DFT results

- free-standing monolayer h-BN hosting Zn at one B site beside one missing N atom: r²SCAN+rVV10 (remark: the conduction band edge is a weakly bound state; such values missed their lab check) transition level below conduction band (0/-1) 0.98 eV
- 2-atom Mo cluster on TiN(111), with a full layer of O in the places of the next N, and H on one O in three, most stable flat-lying geometry: r²SCAN+rVV10 (remark: an idealized termination) shortest Mo-Mo distance within the cluster 2.05 Å, shortest distance to a surface O atom 2.06 Å, net Bader charge on the cluster 0.77 e, net Hirshfeld spin moment on the cluster 0.8 μB, adhesion energy against the free cluster frozen in this shape (positive if bound) 2.06 eV
- low-cristobalite SiO₂ (101) facet terminated by single silanols at 4.9/nm², Si atom (in Cl5Si2; bonded to 3 Cl and Si) of the adsorbed product of the step O-H* + Si2Cl6 → O-Si(SiCl3)Cl2* + HCl (SiCl3 = trichlorosilyl), areal coverage of 0.61 per square nanometer: HSE06 ΔSCF on r²SCAN+rVV10 geometries (remark: not checked against measurements; the product may have lower forms) core-level Si 2p3/2 binding-energy shift (relative to Si bonded to 3 Cl and Si in gaseous Si2Cl6) -0.40 eV
- (2×2) oxygen-covered Ru(0001) surface (¼ ML in threefold hcp sites), butanethiol adsorbed, 1.01 nm² surface unit cell: transition-state theory on rev-vdW-DF2//r²SCAN+rVV10 (remark: not checked against measurements) Arrhenius activation energy of molecular desorption (250 °C) 1.58 eV, log10 of the rate constant of molecular desorption in s⁻¹ (150 °C) -0.7, log10 of the rate constant of molecular desorption in s⁻¹ (250 °C) 2.9, log10 of the rate constant of molecular desorption in s⁻¹ (350 °C) 5.3, log10 of the rate constant of molecular desorption in s⁻¹ (450 °C) 7.0